Calculated properties

At the r²SCAN+rVV10 level, monoclinic CsTlSn2S3 (010) (space group C2, #5) shows a surface energy γ of 0.3 J m⁻².
According to r2SCAN, the (01-15) surface of GeSi3 (space group R-3m) has a surface energy γ of 1.4 J m⁻².
At the r2SCAN level, the (0001) surface of Hf2BTe (space group P63/mmc) shows a surface energy γ of 1.1 J m⁻².
At the r2SCAN level, cubic TaNb6Al (210) (space group Pm-3, #200) shows a surface energy γ of 2.4 J m⁻².
At the r2SCAN level, beta-manganese dioxide (100) shows a surface energy γ of 1.5 J m⁻².
According to r2SCAN, orthorhombic GdFeNi2Cu2 (021) (space group Cmmm, #65) has a surface energy γ of 1.8 J m⁻².
At the r2SCAN level, the (001) surface of Pt5SbSe3 (space group Pc) shows a surface energy γ of 0.7 J m⁻².
According to r2SCAN, orthorhombic Ga2Se5 (100) (space group P2_12_12, #18) (remark: perhaps lowered by a distortion) has a surface energy γ of 0.2 J m⁻².
At the r2SCAN level, tetragonal TaPd2Pt (001) (space group I4/mmm, #139) shows a surface energy γ of 2.1 J m⁻².
At the r2SCAN level, the (111) surface of Sr2Pb (space group Fm-3m) shows a surface energy γ of 0.4 J m⁻².
According to r2SCAN, rhombohedral ScInO3 (11-20) (space group R3c, #161) has a surface energy γ of 1.6 J m⁻².
At the r2SCAN level, orthorhombic KCaH3 (100) (space group Pnma, #62) shows a surface energy γ of 0.5 J m⁻².
At the r2SCAN level, monoclinic Ta2Mo2C3 (001) (space group C2/m, #12) shows a surface energy γ of 2.4 J m⁻².
According to r2SCAN, hexagonal Y3Re5In (0001) (space group P6_3/mmc, #194) has a surface energy γ of 1.6 J m⁻².
At the r2SCAN level, the (010) surface of wolframite-type ScTaO4 (space group P2/c) shows a surface energy γ of 1.1 J m⁻².
At the r2SCAN level, the (10-13) surface of LiTiWCo2As3 (space group P3m1) (no spin) (remark: may be polar) shows a surface energy γ of 1.4 J m⁻².
According to r2SCAN, tetragonal LaRhC (001) (space group P4_2/mmc, #131) has a surface energy γ of 1.5 J m⁻².
At the r2SCAN level, monoclinic Sc3TaO7 (20-3) (space group Cm, #8) shows a surface energy γ of 1.1 J m⁻².
At the r²SCAN+D4 level, diyttrium carbide electride (10-14) shows a surface energy γ of 1.0 J m⁻².
At the PBEsol level, tetragonal ZnIn22SnO32 (211) (space group P-42m, #111) (remark: perhaps lowered by a distortion) shows a surface energy γ of 0.7 J m⁻².
At the r2SCAN level, trigonal ZnBe5Te6 (11-21) (space group P3m1, #156) shows a surface energy γ of 0.5 J m⁻².
At the r2SCAN level, the (110) surface of Nb3SiO6F6 (space group Im-3m) shows a surface energy γ of 0.7 J m⁻².
At the r2SCAN level, triclinic Sc7Ti4N12 (021) (space group P-1, #2) shows a surface energy γ of 1.4 J m⁻².
According to r2SCAN, rhombohedral Mg3MoO6 (10-14) (space group R3, #146) (remark: may be polar) has a surface energy γ of 1.2 J m⁻².